| Formula | System | Method | Remark | Quadrupole coupling C_Q of ⁶⁷Zn [MHz] |
|---|---|---|---|---|
| amorphous InGaZnO4 generated with a cooling rate of 3 K/ps | Zn atom (bonded to 4 O at 1.88 to 2.02 Å), quenched structure 4, no defects | HSE06 on r²SCAN geometries | such values missed their lab check; a learned potential made the glass | -20.3 |